Simulation summary

Crystal, Symmetry, System, Theory, Result
BiZnSrH, No. 156, "(11-20) surface plane, 11.2 Å film", HSE06, geometric slab thickness excluding atomic radii 11.11 Å; separation of the closest pair of atoms 1.631 Å
CoAl5, P-3m1, -, HSE06, average DOS within approximately ±0.2 eV of the Fermi level 0.355 states/eV per atom